First-principles data

Formula; Case; Functional; Remark; Result
the aqueous equilibrium [ZrF2(H2O)6]²⁺ + F⁻ ⇌ [ZrF3(H2O)5]⁺ + H2O; -; LC-ωPBE-D3(BJ)/SMD//B3LYP-D4 with no outer waters; "the same calculation in ωB97M-V/SMD missed its lab check; the method's mean absolute error on like measurements is 8.8 log units"; log10 of the binding constant at 25 °C 20.7
displacement of 3 H2O from [Pb(H2O)6]²⁺(aq) by C5H7O2⁻(aq) to form [Pb(C5H7O2)(H2O)3]⁺(aq); ligand, in any protonation state: acetylacetonate; DLPNO-CCSD(T)/CBS//B3LYP-D4 plus ωB97M-V/SMD solvation with no outer waters; "the same calculation in ωB97M-V/SMD missed its lab check; the method's mean absolute error on like measurements is 9.5 log units"; log10 of the binding constant at 25 °C 15.2
formation of [In(NH3)5(H2O)]³⁺ from [In(NH3)4(H2O)2]³⁺ and NH3 in water with loss of H2O; -; ωB97M-V/C-PCM//B3LYP-D4 with no outer waters; the same calculation in ωB97M-V/SMD missed its lab check; log10 of the binding constant at 25 °C 5.2
aqueous complexation reaction [Co(H2O)6]³⁺ + C3H3N2⁻ = [Co(C3H3N2)(H2O)5]²⁺ + H2O; ligand, in any protonation state: imidazole; ωB97M-V/SMD//B3LYP-D4 with no outer waters; "this method missed its lab check; the method's mean absolute error on like measurements is 8.1 log units; a ligand is largely a radical, so the oxidation state is only formal"; "log10 of the binding constant at 25 °C 37.5; standard Gibbs energy of reaction at 25 °C -214.1 kJ/mol"